Computed values

Compound, experimental value, Method, Remark, Result
In0.5625Al0.0625Ga0.375As/AlAs0.5625Sb0.4375 on InP(001), -, HSE06 + spin-orbit coupling, -, CBM of AlAs₀.₅₆₂₅Sb₀.₄₃₇₅ relative to In₀.₅₆₂₅Al₀.₀₆₂₅Ga₀.₃₇₅As 0.814 eV; VBM of In₀.₅₆₂₅Al₀.₀₆₂₅Ga₀.₃₇₅As relative to AlAs₀.₅₆₂₅Sb₀.₄₃₇₅ 0.0474 eV; theoretical bandgap of In₀.₅₆₂₅Al₀.₀₆₂₅Ga₀.₃₇₅As 0.691 eV; theoretical bandgap of AlAs₀.₅₆₂₅Sb₀.₄₃₇₅ 1.55 eV
GaAs₁₋ₓSbₓ (x = 0.6875)/AlAs heterostructure (substrate: Al₀.₇₅Ga₀.₂₅As₀.₈₁₂₅Sb₀.₁₈₇₅(001)), -, HSE06 + spin-orbit coupling, -, CBM of AlAs relative to GaAs₀.₃₁₂₅Sb₀.₆₈₇₅ -0.161 eV; VBM of GaAs₀.₃₁₂₅Sb₀.₆₈₇₅ relative to AlAs 1.28 eV; theoretical bandgap of GaAs₀.₃₁₂₅Sb₀.₆₈₇₅ 0.729 eV; theoretical bandgap of AlAs 1.85 eV
CaSnO₃/BaₓPb₁₋ₓSnO₃ (x = 0.5) heterostructure (substrate: KTaO₃(001)), -, a dielectric-dependent hybrid + spin-orbit coupling, this method failed a lab check: barrier for electrons, CBM of Ba₀.₅Pb₀.₅SnO₃ relative to CaSnO₃ -0.741 eV
In₀.₈₁₂₅Ga₀.₁₈₇₅As₀.₅₆₂₅P₀.₄₃₇₅/In₀.₅Al₀.₅As₀.₅P₀.₅ heterostructure (substrate: InP(001)), -, HSE06 + spin-orbit coupling, -, CBM of In₀.₅Al₀.₅As₀.₅P₀.₅ relative to In₀.₈₁₂₅Ga₀.₁₈₇₅As₀.₅₆₂₅P₀.₄₃₇₅ 0.641 eV; VBM of In₀.₈₁₂₅Ga₀.₁₈₇₅As₀.₅₆₂₅P₀.₄₃₇₅ relative to In₀.₅Al₀.₅As₀.₅P₀.₅ 0.255 eV; theoretical bandgap of In₀.₈₁₂₅Ga₀.₁₈₇₅As₀.₅₆₂₅P₀.₄₃₇₅ 0.880 eV; theoretical bandgap of In₀.₅Al₀.₅As₀.₅P₀.₅ 1.78 eV
In₀.₄₃₇₅Ga₀.₅₆₂₅As₀.₉₃₇₅Sb₀.₀₆₂₅/Al₀.₆₂₅Ga₀.₃₇₅As₀.₄₃₇₅Sb₀.₅₆₂₅ heterostructure (substrate: InP(001)), -, HSE06 + spin-orbit coupling, -, CBM of Al₀.₆₂₅Ga₀.₃₇₅As₀.₄₃₇₅Sb₀.₅₆₂₅ relative to In₀.₄₃₇₅Ga₀.₅₆₂₅As₀.₉₃₇₅Sb₀.₀₆₂₅ 1.07 eV; VBM of In₀.₄₃₇₅Ga₀.₅₆₂₅As₀.₉₃₇₅Sb₀.₀₆₂₅ relative to Al₀.₆₂₅Ga₀.₃₇₅As₀.₄₃₇₅Sb₀.₅₆₂₅ -0.119 eV; theoretical bandgap of In₀.₄₃₇₅Ga₀.₅₆₂₅As₀.₉₃₇₅Sb₀.₀₆₂₅ 0.539 eV; theoretical bandgap of Al₀.₆₂₅Ga₀.₃₇₅As₀.₄₃₇₅Sb₀.₅₆₂₅ 1.49 eV
GaAs0.25Sb0.75/In0.5Al0.5As on InP(001), -, HSE06 + spin-orbit coupling, -, CBM of In₀.₅Al₀.₅As relative to GaAs₀.₂₅Sb₀.₇₅ -0.130 eV; VBM of GaAs₀.₂₅Sb₀.₇₅ relative to In₀.₅Al₀.₅As 0.925 eV; theoretical bandgap of GaAs₀.₂₅Sb₀.₇₅ 0.634 eV; theoretical bandgap of In₀.₅Al₀.₅As 1.43 eV
InₓGa₁₋ₓAs (x = 0.9375)/AlSb heterostructure (substrate: In₀.₈₇₅Al₀.₁₂₅As(110)), -, HSE06 + spin-orbit coupling, -, CBM of AlSb relative to In₀.₉₃₇₅Ga₀.₀₆₂₅As 1.16 eV; VBM of In₀.₉₃₇₅Ga₀.₀₆₂₅As relative to AlSb -0.310 eV; theoretical bandgap of In₀.₉₃₇₅Ga₀.₀₆₂₅As 0.333 eV; theoretical bandgap of AlSb 1.18 eV
CdS0.375Se0.5625Te0.0625/Zn0.75Cd0.25Se0.25Te0.75 on ZnTe(001), -, HSE06 + spin-orbit coupling, -, CBM of Zn₀.₇₅Cd₀.₂₅Se₀.₂₅Te₀.₇₅ relative to CdS₀.₃₇₅Se₀.₅₆₂₅Te₀.₀₆₂₅ 0.845 eV; VBM of CdS₀.₃₇₅Se₀.₅₆₂₅Te₀.₀₆₂₅ relative to Zn₀.₇₅Cd₀.₂₅Se₀.₂₅Te₀.₇₅ -0.659 eV; theoretical bandgap of CdS₀.₃₇₅Se₀.₅₆₂₅Te₀.₀₆₂₅ 1.43 eV; theoretical bandgap of Zn₀.₇₅Cd₀.₂₅Se₀.₂₅Te₀.₇₅ 1.61 eV
Si₁₋ₓGeₓ (x = 0.75)/Si₁₋ₓGeₓ (x = 0.90625) heterostructure (substrate: Si₀.₂₅Ge₀.₇₅(110)), -, HSE06 + spin-orbit coupling, -, CBM of Si₀.₀₉₃₇₅Ge₀.₉₀₆₂₅ relative to Si₀.₂₅Ge₀.₇₅ -0.00748 eV; VBM of Si₀.₂₅Ge₀.₇₅ relative to Si₀.₀₉₃₇₅Ge₀.₉₀₆₂₅ -0.164 eV; theoretical bandgap of Si₀.₂₅Ge₀.₇₅ 0.943 eV; theoretical bandgap of Si₀.₀₉₃₇₅Ge₀.₉₀₆₂₅ 0.771 eV
β-(AlₓGa₁₋ₓ)₂O₃ (x = 0.125)/β-(AlₓGa₁₋ₓ)₂O₃ (x = 0.75) heterostructure (substrate: β-Al₀.₇₅Ga₁.₂₅O₃(001)), -, a dielectric-dependent hybrid + spin-orbit coupling, -, CBM of β-Al₁.₅Ga₀.₅O₃ relative to β-Al₀.₂₅Ga₁.₇₅O₃ 1.16 eV; theoretical bandgap of β-Al₀.₂₅Ga₁.₇₅O₃ 5.41 eV; theoretical bandgap of β-Al₁.₅Ga₀.₅O₃ 6.83 eV
Ge₁₋ₓSnₓ (x = 0.125)/Si₀.₈₇₅Ge₀.₀₆₂₅Sn₀.₀₆₂₅ heterostructure (substrate: Ge₀.₉Sn₀.₁(001)), -, HSE06 + spin-orbit coupling, -, CBM of Si₀.₈₇₅Ge₀.₀₆₂₅Sn₀.₀₆₂₅ relative to Ge₀.₈₇₅Sn₀.₁₂₅ -0.428 eV; VBM of Ge₀.₈₇₅Sn₀.₁₂₅ relative to Si₀.₈₇₅Ge₀.₀₆₂₅Sn₀.₀₆₂₅ 0.481 eV; theoretical bandgap of Ge₀.₈₇₅Sn₀.₁₂₅ 0.280 eV; theoretical bandgap of Si₀.₈₇₅Ge₀.₀₆₂₅Sn₀.₀₆₂₅ 0.333 eV
Si₁₋ₓGeₓ (x = 0.03125)/Si heterostructure (substrate: Si₀.₇₁₈₇₅Ge₀.₂₈₁₂₅(110)), -, HSE06 + spin-orbit coupling, -, CBM of Si relative to Si₀.₉₆₈₇₅Ge₀.₀₃₁₂₅ -0.0171 eV; VBM of Si₀.₉₆₈₇₅Ge₀.₀₃₁₂₅ relative to Si 0.0136 eV; theoretical bandgap of Si₀.₉₆₈₇₅Ge₀.₀₃₁₂₅ 1.05 eV; theoretical bandgap of Si 1.04 eV
In₀.₂₅Ga₀.₇₅As₀.₃₁₂₅Sb₀.₆₈₇₅/In₀.₂₅Al₀.₇₅As₀.₂₅Sb₀.₇₅ heterostructure (substrate: InAs(001)), -, HSE06 + spin-orbit coupling, -, CBM of In₀.₂₅Al₀.₇₅As₀.₂₅Sb₀.₇₅ relative to In₀.₂₅Ga₀.₇₅As₀.₃₁₂₅Sb₀.₆₈₇₅ 0.844 eV; VBM of In₀.₂₅Ga₀.₇₅As₀.₃₁₂₅Sb₀.₆₈₇₅ relative to In₀.₂₅Al₀.₇₅As₀.₂₅Sb₀.₇₅ 0.280 eV; theoretical bandgap of In₀.₂₅Ga₀.₇₅As₀.₃₁₂₅Sb₀.₆₈₇₅ 0.336 eV; theoretical bandgap of In₀.₂₅Al₀.₇₅As₀.₂₅Sb₀.₇₅ 1.46 eV
GaAs₁₋ₓSbₓ (x = 0.9375)/InₓAl₁₋ₓAs (x = 0.5) heterostructure (substrate: InP(001)), -, HSE06 + spin-orbit coupling, -, CBM of In₀.₅Al₀.₅As relative to GaAs₀.₀₆₂₅Sb₀.₉₃₇₅ -0.352 eV; VBM of GaAs₀.₀₆₂₅Sb₀.₉₃₇₅ relative to In₀.₅Al₀.₅As 1.09 eV; theoretical bandgap of GaAs₀.₀₆₂₅Sb₀.₉₃₇₅ 0.688 eV; theoretical bandgap of In₀.₅Al₀.₅As 1.43 eV
GaAs/Al0.3125Ga0.6875As on GaAs(001), -, HSE06 + spin-orbit coupling, -, CBM of Al₀.₃₁₂₅Ga₀.₆₈₇₅As relative to GaAs 0.233 eV; VBM of GaAs relative to Al₀.₃₁₂₅Ga₀.₆₈₇₅As 0.180 eV; theoretical bandgap of GaAs 1.30 eV; theoretical bandgap of Al₀.₃₁₂₅Ga₀.₆₈₇₅As 1.72 eV
InₓGa₁₋ₓAs (x = 0.625)/InₓAl₁₋ₓAs (x = 0.4375) heterostructure (substrate: InP(001)), -, HSE06 + spin-orbit coupling, -, CBM of In₀.₄₃₇₅Al₀.₅₆₂₅As relative to In₀.₆₂₅Ga₀.₃₇₅As 0.676 eV; VBM of In₀.₆₂₅Ga₀.₃₇₅As relative to In₀.₄₃₇₅Al₀.₅₆₂₅As 0.316 eV; theoretical bandgap of In₀.₆₂₅Ga₀.₃₇₅As 0.536 eV; theoretical bandgap of In₀.₄₃₇₅Al₀.₅₆₂₅As 1.53 eV
Si₁₋ₓGeₓ (x = 0.96875)/Si₁₋ₓGeₓ (x = 0.875) heterostructure (substrate: Si₀.₃₇₅Ge₀.₆₂₅(001)), -, HSE06 + spin-orbit coupling, -, CBM of Si₀.₁₂₅Ge₀.₈₇₅ relative to Si₀.₀₃₁₂₅Ge₀.₉₆₈₇₅ 0.00858 eV; VBM of Si₀.₀₃₁₂₅Ge₀.₉₆₈₇₅ relative to Si₀.₁₂₅Ge₀.₈₇₅ 0.0969 eV; theoretical bandgap of Si₀.₀₃₁₂₅Ge₀.₉₆₈₇₅ 0.729 eV; theoretical bandgap of Si₀.₁₂₅Ge₀.₈₇₅ 0.834 eV
NaSbO₃/AgTaₓNb₁₋ₓO₃ (x = 0.25) heterostructure (substrate: K₀.₅Na₀.₅NbO₃(001)), -, a dielectric-dependent hybrid + spin-orbit coupling, this method failed a lab check: barrier for electrons, CBM of AgTa₀.₂₅Nb₀.₇₅O₃ relative to NaSbO₃ 0.733 eV
ZnₓCd₁₋ₓSe (x = 0.5625)/Zn₀.₂₅Cd₀.₁₂₅Mg₀.₆₂₅Se heterostructure (substrate: InP(001)), -, HSE06 + spin-orbit coupling, -, CBM of Zn₀.₂₅Cd₀.₁₂₅Mg₀.₆₂₅Se relative to Zn₀.₅₆₂₅Cd₀.₄₃₇₅Se 0.544 eV; VBM of Zn₀.₅₆₂₅Cd₀.₄₃₇₅Se relative to Zn₀.₂₅Cd₀.₁₂₅Mg₀.₆₂₅Se 0.498 eV; theoretical bandgap of Zn₀.₅₆₂₅Cd₀.₄₃₇₅Se 1.78 eV; theoretical bandgap of Zn₀.₂₅Cd₀.₁₂₅Mg₀.₆₂₅Se 2.82 eV
InAs0.9375Sb0.0625/In0.0625Al0.9375As0.5625Sb0.4375 on GaSb(001), -, HSE06 + spin-orbit coupling, -, CBM of In₀.₀₆₂₅Al₀.₉₃₇₅As₀.₅₆₂₅Sb₀.₄₃₇₅ relative to InAs₀.₉₃₇₅Sb₀.₀₆₂₅ 1.07 eV; VBM of InAs₀.₉₃₇₅Sb₀.₀₆₂₅ relative to In₀.₀₆₂₅Al₀.₉₃₇₅As₀.₅₆₂₅Sb₀.₄₃₇₅ 0.00673 eV; theoretical bandgap of InAs₀.₉₃₇₅Sb₀.₀₆₂₅ 0.208 eV; theoretical bandgap of In₀.₀₆₂₅Al₀.₉₃₇₅As₀.₅₆₂₅Sb₀.₄₃₇₅ 1.28 eV
In0.4375Ga0.5625As0.625P0.375/In0.5Al0.375Ga0.125P on GaAs(001), -, HSE06 + spin-orbit coupling, -, CBM of In₀.₅Al₀.₃₇₅Ga₀.₁₂₅P relative to In₀.₄₃₇₅Ga₀.₅₆₂₅As₀.₆₂₅P₀.₃₇₅ 0.384 eV; VBM of In₀.₄₃₇₅Ga₀.₅₆₂₅As₀.₆₂₅P₀.₃₇₅ relative to In₀.₅Al₀.₃₇₅Ga₀.₁₂₅P 0.616 eV; theoretical bandgap of In₀.₄₃₇₅Ga₀.₅₆₂₅As₀.₆₂₅P₀.₃₇₅ 1.20 eV; theoretical bandgap of In₀.₅Al₀.₃₇₅Ga₀.₁₂₅P 2.20 eV
InₓGa₁₋ₓSb (x = 0.5)/In₀.₆₂₅Al₀.₃₇₅As₀.₇₅Sb₀.₂₅ heterostructure (substrate: In₀.₂₅Al₀.₇₅Sb(001)), -, HSE06 + spin-orbit coupling, -, CBM of In₀.₆₂₅Al₀.₃₇₅As₀.₇₅Sb₀.₂₅ relative to In₀.₅Ga₀.₅Sb -0.218 eV; VBM of In₀.₅Ga₀.₅Sb relative to In₀.₆₂₅Al₀.₃₇₅As₀.₇₅Sb₀.₂₅ 0.374 eV; theoretical bandgap of In₀.₅Ga₀.₅Sb 0.271 eV; theoretical bandgap of In₀.₆₂₅Al₀.₃₇₅As₀.₇₅Sb₀.₂₅ 0.427 eV
In₀.₅Al₀.₁₂₅Ga₀.₃₇₅As/In₀.₄₃₇₅Al₀.₅₆₂₅As₀.₉₃₇₅Sb₀.₀₆₂₅ heterostructure (substrate: InP(001)), -, HSE06 + spin-orbit coupling, -, CBM of In₀.₄₃₇₅Al₀.₅₆₂₅As₀.₉₃₇₅Sb₀.₀₆₂₅ relative to In₀.₅Al₀.₁₂₅Ga₀.₃₇₅As 0.446 eV; VBM of In₀.₅Al₀.₁₂₅Ga₀.₃₇₅As relative to In₀.₄₃₇₅Al₀.₅₆₂₅As₀.₉₃₇₅Sb₀.₀₆₂₅ 0.103 eV; theoretical bandgap of In₀.₅Al₀.₁₂₅Ga₀.₃₇₅As 0.825 eV; theoretical bandgap of In₀.₄₃₇₅Al₀.₅₆₂₅As₀.₉₃₇₅Sb₀.₀₆₂₅ 1.37 eV
InAs/Al₀.₇₅Ga₀.₂₅As₀.₄₃₇₅Sb₀.₅₆₂₅ heterostructure (substrate: InP(001)), -, HSE06 + spin-orbit coupling, -, CBM of Al₀.₇₅Ga₀.₂₅As₀.₄₃₇₅Sb₀.₅₆₂₅ relative to InAs 1.18 eV; VBM of InAs relative to Al₀.₇₅Ga₀.₂₅As₀.₄₃₇₅Sb₀.₅₆₂₅ -0.0143 eV; theoretical bandgap of InAs 0.319 eV; theoretical bandgap of Al₀.₇₅Ga₀.₂₅As₀.₄₃₇₅Sb₀.₅₆₂₅ 1.49 eV
β-Ga2O3/β-Al0.75In0.25GaO3 on β-Al0.5Ga1.5O3(001), -, a dielectric-dependent hybrid + spin-orbit coupling, -, CBM of β-Al₀.₇₅In₀.₂₅GaO₃ relative to β-Ga₂O₃ 0.415 eV; theoretical bandgap of β-Ga₂O₃ 5.15 eV; theoretical bandgap of β-Al₀.₇₅In₀.₂₅GaO₃ 5.58 eV
InAs₁₋ₓPₓ (x = 0.5)/InₓAl₁₋ₓAs (x = 0.25) heterostructure (substrate: InP(001)), -, HSE06 + spin-orbit coupling, -, CBM of In₀.₂₅Al₀.₇₅As relative to InAs₀.₅P₀.₅ 0.749 eV; VBM of InAs₀.₅P₀.₅ relative to In₀.₂₅Al₀.₇₅As 0.170 eV; theoretical bandgap of InAs₀.₅P₀.₅ 0.834 eV; theoretical bandgap of In₀.₂₅Al₀.₇₅As 1.75 eV
InAs0.1875P0.8125/In0.5Al0.5As on InP(001), -, HSE06 + spin-orbit coupling, -, CBM of In₀.₅Al₀.₅As relative to InAs₀.₁₈₇₅P₀.₈₁₂₅ 0.319 eV; VBM of InAs₀.₁₈₇₅P₀.₈₁₂₅ relative to In₀.₅Al₀.₅As -0.0564 eV; theoretical bandgap of InAs₀.₁₈₇₅P₀.₈₁₂₅ 1.17 eV; theoretical bandgap of In₀.₅Al₀.₅As 1.43 eV
InₓGa₁₋ₓSb (x = 0.1875)/In₀.₀₆₂₅Al₀.₈₇₅Ga₀.₀₆₂₅As₀.₀₆₂₅Sb₀.₉₃₇₅ heterostructure (substrate: GaSb(001)), -, HSE06 + spin-orbit coupling, -, CBM of In₀.₀₆₂₅Al₀.₈₇₅Ga₀.₀₆₂₅As₀.₀₆₂₅Sb₀.₉₃₇₅ relative to In₀.₁₈₇₅Ga₀.₈₁₂₅Sb 0.537 eV; VBM of In₀.₁₈₇₅Ga₀.₈₁₂₅Sb relative to In₀.₀₆₂₅Al₀.₈₇₅Ga₀.₀₆₂₅As₀.₀₆₂₅Sb₀.₉₃₇₅ 0.472 eV; theoretical bandgap of In₀.₁₈₇₅Ga₀.₈₁₂₅Sb 0.425 eV; theoretical bandgap of In₀.₀₆₂₅Al₀.₈₇₅Ga₀.₀₆₂₅As₀.₀₆₂₅Sb₀.₉₃₇₅ 1.43 eV
HgₓZn₁₋ₓS (x = 0.25)/MgS heterostructure (substrate: ZnS₀.₇₅Se₀.₂₅(001)), -, HSE06 + spin-orbit coupling, -, CBM of MgS relative to Hg₀.₂₅Zn₀.₇₅S 1.07 eV; VBM of Hg₀.₂₅Zn₀.₇₅S relative to MgS 1.15 eV; theoretical bandgap of Hg₀.₂₅Zn₀.₇₅S 2.31 eV; theoretical bandgap of MgS 4.54 eV
GaN/AlN on Al0.1875Ga0.8125N(0001), the interface of AlN with GaN: conduction band offset 2 eV (AlN's edge is the higher), HSE06 + spin-orbit coupling, -, CBM of AlN relative to GaN 1.36 eV; theoretical bandgap of GaN 3.25 eV; theoretical bandgap of AlN 5.18 eV
AlAs0.25Sb0.75/ZnTe on GaSb(110), -, HSE06 + spin-orbit coupling, this method failed a lab check: barrier for electrons, CBM of ZnTe relative to AlAs₀.₂₅Sb₀.₇₅ 0.164 eV
Zn0.75Mg0.25Se/In0.125Al0.875P on GaAs0.6875P0.3125(110), -, HSE06 + spin-orbit coupling, this method failed a lab check: barrier for electrons, CBM of In₀.₁₂₅Al₀.₈₇₅P relative to Zn₀.₇₅Mg₀.₂₅Se -0.151 eV